rhombohedral In2YNaCl6 [R3] by GGA-PBEsol → effective mass of electrons 1.06 m_0
chalcostibite CuSbS2 [Pnma] by GW (G0W0@r²SCAN) → calculated minimum direct band gap 1.164 eV [experimental value: smallest direct gap 1.6 eV (300 K, optical absorption)]
trigonal HgSnS2 [P3m1] by GGA-PBEsol (remark: doubtful: it relaxed to a cell whose proportions differ from the given one's by over 8%) → effective mass of electrons 0.42 m_0
IrAl5 [Pmmm], +1.6% biaxial strain in the (010) plane by r²SCAN → lowest zone-centre optic mode frequency (negative when imaginary) 115.1 1/cm
rhombohedral HgCdSSe [R3m] by r²SCAN+SOC → volume per atom 27.3 Å³/atom
cubic Hf3Te [Pm-3n] by r²SCAN → calculated energy band gap 0.00 eV
tetragonal Ti2PbSnO6 [P4mm] by r²SCAN+rVV10 → ΔHf -2.56 eV per atom
monoclinic ZnN6 [P21/c], +0.75% strain applied along the [010] axis by HSE06+D3(BJ) → calculated minimum direct band gap 5.385 eV